First-principles data

Formula  Space group  Method  Result
Ba2EuBiO6  P-1  r2SCAN  average QTAIM charge of Ba 1.59 e; average QTAIM charge of Eu 2.06 e; average QTAIM charge of Bi 2.58 e; average QTAIM charge of O -1.30 e
ZrMnGa$_5$  P4/mmm, #123  r2SCAN  11 component of the elastic stiffness tensor in Voigt notation 174 GPa; 12 component of the elastic stiffness tensor in Voigt notation 26.0 GPa; 13 component of the elastic stiffness tensor in Voigt notation 79.6 GPa; 33 component of the elastic stiffness tensor in Voigt notation 152 GPa; 44 component of the elastic stiffness tensor in Voigt notation 61.0 GPa; 66 component of the elastic stiffness tensor in Voigt notation 46.3 GPa